Computed values

| formula | symmetry | method | ΔE_coh (DMC − DFT) [eV/atom] |
|---|---|---|---|
| tetragonal Ba3Y2O5F2 | No. 139 | diffusion Monte Carlo on cohesion (with LDA's fixed nodes, against r2SCAN) | -0.07 |
| triclinic Ca4P6O19 | No. 2 | diffusion Monte Carlo on cohesion (with LDA's fixed nodes, against r2SCAN) | -0.03 |
| zircon-type ScAsO4 | I41/amd | diffusion Monte Carlo on cohesion (with LDA's fixed nodes, against r2SCAN) | 0.08 |
| orthorhombic SbTeBr | No. 62 | diffusion Monte Carlo on cohesion (with LDA's fixed nodes, against r2SCAN+rVV10) | -0.13 |
| SrP | P-62m | diffusion Monte Carlo on cohesion (with LDA's fixed nodes, against r2SCAN+rVV10) | -0.34 |
| orthorhombic SiSe2 | No. 72 | diffusion Monte Carlo on cohesion (with LDA's fixed nodes, against r2SCAN) | 0.02 |
| Al2SiSe | I-42d | diffusion Monte Carlo on cohesion (with LDA's fixed nodes, against r2SCAN+rVV10) | -0.15 |
| hexagonal SrYSi4N7 | No. 186 | diffusion Monte Carlo on cohesion (with LDA's fixed nodes, against r2SCAN) | 0.06 |
| orthorhombic (ClOF2)(PF6) | No. 33 | diffusion Monte Carlo on cohesion (with LDA's fixed nodes, against r2SCAN+rVV10) | -0.21 |
| corundum (Al2O3) | - | diffusion Monte Carlo on cohesion (with LDA's fixed nodes, against r2SCAN+rVV10) | -0.14 |
| cubic K2SiF6 | - | diffusion Monte Carlo on cohesion (with LDA's fixed nodes, against r2SCAN) | 0.02 |
| orthorhombic BaSeF | No. 64 | diffusion Monte Carlo on cohesion (with LDA's fixed nodes, against r2SCAN+rVV10) | -0.20 |
| α-Li3N | - | diffusion Monte Carlo on cohesion (with LDA's fixed nodes, against r2SCAN) | 0.01 |
| chalcopyrite LiAlTe2 | - | diffusion Monte Carlo on cohesion (with LDA's fixed nodes, against r2SCAN+rVV10) | -0.04 |
| KNa7Al8Si8O32 | P1 | diffusion Monte Carlo on cohesion (with LDA's fixed nodes, against r2SCAN) | 0.03 |
| orthorhombic Mg2PN3 | No. 36 | diffusion Monte Carlo on cohesion (with LDA's fixed nodes, against r2SCAN) | -0.03 |
| orthorhombic CaSbO2I | No. 63 | diffusion Monte Carlo on cohesion (with LDA's fixed nodes, against r2SCAN+rVV10) | -0.20 |
| trigonal RbAl(SO4)2 | No. 147 | diffusion Monte Carlo on cohesion (with LDA's fixed nodes, against r2SCAN) | -0.03 |
| orthorhombic P3N3Br3F3 | No. 36 | diffusion Monte Carlo on cohesion (with LDA's fixed nodes, against r2SCAN+rVV10) | -0.11 |
| rhombohedral La3YO6 | No. 148 | diffusion Monte Carlo on cohesion (with LDA's fixed nodes, against r2SCAN) | 0.21 |
| monoclinic ZrSeS | No. 11 | diffusion Monte Carlo on cohesion (with LDA's fixed nodes, against r2SCAN+rVV10) | -0.12 |
| triclinic SbI3Br2Cl6 | No. 2 | diffusion Monte Carlo on cohesion (with LDA's fixed nodes, against r2SCAN+rVV10) | -0.09 |
| urea (CH4ON2) | No. 113 | diffusion Monte Carlo on cohesion (with LDA's fixed nodes, against r2SCAN+rVV10) | -0.03 |
| rhombohedral TeS2 | No. 166 | diffusion Monte Carlo on cohesion (with LDA's fixed nodes, against r2SCAN+rVV10) | -0.32 |
| hexagonal Rb2Te2 | No. 189 | diffusion Monte Carlo on cohesion (with LDA's fixed nodes, against r2SCAN+rVV10) | -0.01 |
| cubic Na6OTe2 | No. 225 | diffusion Monte Carlo on cohesion (with LDA's fixed nodes, against r2SCAN+rVV10) | -0.03 |
| B1 SrO | - | diffusion Monte Carlo on cohesion (with LDA's fixed nodes, against r2SCAN+rVV10) | -0.21 |
| K4Al3Si3O12Cl sodalite | - | diffusion Monte Carlo on cohesion (with LDA's fixed nodes, against r2SCAN) | 0.00 |
| orthorhombic MgSeO4 | No. 62 | diffusion Monte Carlo on cohesion (with LDA's fixed nodes, against r2SCAN) | -0.03 |
| double perovskite Sr2AlSbO6 | - | diffusion Monte Carlo on cohesion (with LDA's fixed nodes, against r2SCAN) | 0.01 |
| monoclinic RbSc5S8 | No. 12 | diffusion Monte Carlo on cohesion (with LDA's fixed nodes, against r2SCAN) | -0.10 |
| monoclinic Sr(SH)I | No. 11 | diffusion Monte Carlo on cohesion (with LDA's fixed nodes, against r2SCAN+rVV10) | -0.14 |